Simulation summary

defect stannite ZnGa2Se4 | r2SCAN | static relative permittivity: 10